Computed values

formula  space group  case  functional  remark  formation energy E_f [eV]
Ni2ZnGe  Fm-3m  neutral Ge vacancy, 32-atom cell, from the pure elements  DFT (LDA)  doubtful: it includes the strain energy of another functional's geometry  1.90